| Compound | Symmetry | System | Theory | Formation energy [eV] |
|---|---|---|---|---|
| TaWMoSi6 | Fmm2, #42 | neutral Vac_Si defect (next to 3 Mo, 5 Si, 1 Ta and 1 W), 27-atom supercell, elemental reference states | PET-MAD-S 1.6 (machine-learned potential) | 2.14 |